DFT-r2SCAN gives the point defect Au_Cu in Co4Cu (P-6m2) (with 25% gold) a near-Fermi-level density of states (DOS, window half-width ≈ 0.4 eV) of 0.794 states/eV per atom, a spin polarisation of the electronic states near the Fermi level of -66.24 %, a M_tot per cell of 28.13 μB and a largest atomic spin magnetic moment of 1.903 μB.
rVV10 predicts that a neutral Se vacancy (site 4 of 4) in Ta3CrSe8 (P-6m2) (36-atom cell) (remark: not the ground state) has a near-Fermi-level density of states (DOS, window half-width ≈ 0.4 eV) of 0.598 states/eV per atom, a spin polarisation of the electronic states near the Fermi level of 15.15 %, a M_tot per cell of 6.179 μB and a largest atomic spin magnetic moment of 2.301 μB.
HSEsol gives a neutral Ru-on-V antisite in VRuCoPt (Pmmm) (32-atom cell) a near-Fermi-level density of states (DOS, window half-width ≈ 0.4 eV) of 0.518 states/eV per atom.
BLYP gives TiMoSn (I4/mmm) a near-Fermi-level density of states (DOS, window half-width ≈ 0.4 eV) of 0.867 states/eV per atom.
DFT-r2SCAN predicts that the neutral point defect V_Ni in LaNi2Al3 (P6/mmm) (54-atom host supercell) has a near-Fermi-level density of states (DOS, window half-width ≈ 0.4 eV) of 0.613 states/eV per atom.
DFT-r2SCAN predicts that the neutral point defect V_N in La2NiN2 (I4/mmm) (25-atom host supercell) has a near-Fermi-level density of states (DOS, window half-width ≈ 0.4 eV) of 0.326 states/eV per atom.
DFT-HSE06 predicts that the neutral point defect V_Si (4-fold site) in Ca2Pt4GaSi3 (P-4m2) (40-atom host supercell) has a near-Fermi-level density of states (DOS, window half-width ≈ 0.4 eV) of 0.409 states/eV per atom.
DFT-r2SCAN predicts that the point defect Zn_Au (next to 2 Si) in Ba2Au3Si (Pmm2) (1 in every 12 substituted) has a near-Fermi-level density of states (DOS, window half-width ≈ 0.4 eV) of 0.512 states/eV per atom.
r2SCAN+SOC predicts that a neutral N vacancy in La3N2S (P-3m1) (24-atom cell) has a near-Fermi-level density of states (DOS, window half-width ≈ 0.4 eV) of 0.394 states/eV per atom.
HISS predicts that a neutral Ge-on-Fe antisite in YFeGe2 (R-3m) (32-atom cell) (remark: not the ground state) has a near-Fermi-level density of states (DOS, window half-width ≈ 0.4 eV) of 0.280 states/eV per atom, a spin polarisation of the electronic states near the Fermi level of -12.98 %, a M_tot per cell of 13.51 μB and a largest atomic spin magnetic moment of 2.866 μB.
DFT-r2SCAN predicts that WMoRu6 (P-3m1) has a near-Fermi-level density of states (DOS, window half-width ≈ 0.4 eV) of 0.954 states/eV per atom.
DFT-PBEsol predicts that a neutral W-on-Mo antisite in WMoCuAl5 (P4/mmm) (32-atom cell) has a near-Fermi-level density of states (DOS, window half-width ≈ 0.4 eV) of 0.183 states/eV per atom.